Calculated properties

SbOF [Aem2] by the Bethe-Salpeter equation (on r2SCAN's bands) → BSE binding energy of the lowest singlet exciton 0.644 eV, splitting between the lowest singlet and the lowest bright exciton 0.000 meV, first bright exciton's total oscillator strength 0.24 per nm³, oscillator strength of the first bright exciton along its strongest polarization direction 0.7 per nm³, E(S1) − E(T1) 481.3 meV
SnBa4S4F4 [I-42m, No. 121], gap: HSE06 by the Bethe-Salpeter equation (on r2SCAN's bands) → BSE binding energy of the lowest singlet exciton 1.282 eV, splitting between the lowest singlet and the lowest bright exciton 291 meV, energy of the first non-dark singlet exciton relative to the lowest singlet 291 meV, E(S1) − E(T1) 303.9 meV
YNa3I6 [R3, No. 146] by the Bethe-Salpeter equation (on r2SCAN's bands) → BSE binding energy of the lowest singlet exciton 1.203 eV, splitting between the lowest singlet and the lowest bright exciton 63 meV, first bright exciton's total oscillator strength 0.13 per nm³, oscillator strength of the first bright exciton along its strongest polarization direction 0.4 per nm³, E(S1) − E(T1) 155.8 meV
CsRbCl2 [Fm-3m] by the Bethe-Salpeter equation (on r2SCAN's bands) → BSE binding energy of the lowest singlet exciton 0.819 eV, splitting between the lowest singlet and the lowest bright exciton 0.000 meV, energy of the first non-dark singlet exciton relative to the lowest singlet 0.000 meV, first bright exciton's total oscillator strength 15.37 per nm³, oscillator strength of the first bright exciton along its strongest polarization direction 15.4 per nm³
SnGeOF2 [C2/m] by the Bethe-Salpeter equation (on r2SCAN's bands) → BSE binding energy of the lowest singlet exciton 0.645 eV, E(S1) − E(T1) 612.8 meV
Ca2GeI6 [R-3, No. 148] by the Bethe-Salpeter equation (on r2SCAN's bands) → BSE binding energy of the lowest singlet exciton 0.742 eV, splitting between the lowest singlet and the lowest bright exciton 0.000 meV, first bright exciton's total oscillator strength 5.40 per nm³, oscillator strength of the first bright exciton along its strongest polarization direction 8.1 per nm³, E(S1) − E(T1) 662.7 meV
ZrSeCl3 [P2/c, No. 13] by the Bethe-Salpeter equation (on r2SCAN's bands) → BSE binding energy of the lowest singlet exciton 1.297 eV, E(S1) − E(T1) 241.4 meV
Li2SiO3 [Cmc21], gap: G0W0 by the Bethe-Salpeter equation (on r2SCAN's bands) → BSE binding energy of the lowest singlet exciton 1.239 eV, splitting between the lowest singlet and the lowest bright exciton 0.000 meV, energy of the first non-dark singlet exciton relative to the lowest singlet 0.000 meV, first bright exciton's total oscillator strength 0.57 per nm³, oscillator strength of the first bright exciton along its strongest polarization direction 1.7 per nm³, E(S1) − E(T1) 237.7 meV
TlPbBiF6 [P3m1] by the Bethe-Salpeter equation (on r2SCAN's bands) → BSE binding energy of the lowest singlet exciton 0.653 eV, splitting between the lowest singlet and the lowest bright exciton 0.000 meV, first bright exciton's total oscillator strength 1.29 per nm³, oscillator strength of the first bright exciton along its strongest polarization direction 1.9 per nm³
SbCl3 [P63/mmc] by the Bethe-Salpeter equation (on r2SCAN's bands) → BSE binding energy of the lowest singlet exciton 1.091 eV, splitting between the lowest singlet and the lowest bright exciton 444 meV, first bright exciton's total oscillator strength 0.24 per nm³, oscillator strength of the first bright exciton along its strongest polarization direction 0.4 per nm³, E(S1) − E(T1) 813.0 meV
Li2GeSiO5 [Cm, No. 8], gap: G0W0 by the Bethe-Salpeter equation (on r2SCAN's bands) → BSE binding energy of the lowest singlet exciton 1.298 eV, splitting between the lowest singlet and the lowest bright exciton 0.000 meV, energy of the first non-dark singlet exciton relative to the lowest singlet 0.000 meV, first bright exciton's total oscillator strength 0.53 per nm³, oscillator strength of the first bright exciton along its strongest polarization direction 1.6 per nm³, E(S1) − E(T1) 510.1 meV
tetragonal germanium disulphide [I-42d, No. 122] by the Bethe-Salpeter equation (on r2SCAN's bands) → BSE binding energy of the lowest singlet exciton 0.506 eV, splitting between the lowest singlet and the lowest bright exciton 0.000 meV, energy of the first non-dark singlet exciton relative to the lowest singlet 0.000 meV, first bright exciton's total oscillator strength 0.31 per nm³, oscillator strength of the first bright exciton along its strongest polarization direction 0.5 per nm³, E(S1) − E(T1) 238.2 meV
thorium titanate [C2/m, No. 12] by the Bethe-Salpeter equation (on r2SCAN's bands) → BSE binding energy of the lowest singlet exciton 0.812 eV, splitting between the lowest singlet and the lowest bright exciton 93 meV, energy of the first non-dark singlet exciton relative to the lowest singlet 93 meV, first bright exciton's total oscillator strength 1.86 per nm³, oscillator strength of the first bright exciton along its strongest polarization direction 5.6 per nm³, E(S1) − E(T1) 46.8 meV
Ge2OF2 [C2/m, No. 12] by the Bethe-Salpeter equation (on r2SCAN's bands) → BSE binding energy of the lowest singlet exciton 0.829 eV, splitting between the lowest singlet and the lowest bright exciton 198 meV, energy of the first non-dark singlet exciton relative to the lowest singlet 198 meV, first bright exciton's total oscillator strength 2.59 per nm³, oscillator strength of the first bright exciton along its strongest polarization direction 7.8 per nm³, E(S1) − E(T1) 729.4 meV
magnesium fluorotitanate [Fm-3m, No. 225], gap: HSE06 by the Bethe-Salpeter equation (on r2SCAN's bands) → BSE binding energy of the lowest singlet exciton 3.699 eV, splitting between the lowest singlet and the lowest bright exciton 1214 meV, first bright exciton's total oscillator strength 4.15 per nm³, oscillator strength of the first bright exciton along its strongest polarization direction 4.1 per nm³, E(S1) − E(T1) 271.4 meV
titanium pyroarsenate [C2, No. 5], gap: G0W0 by the Bethe-Salpeter equation (on r2SCAN's bands) → BSE binding energy of the lowest singlet exciton 1.380 eV, splitting between the lowest singlet and the lowest bright exciton 126 meV, energy of the first non-dark singlet exciton relative to the lowest singlet 0.000 meV, first bright exciton's total oscillator strength 0.28 per nm³, oscillator strength of the first bright exciton along its strongest polarization direction 0.8 per nm³, E(S1) − E(T1) 94.6 meV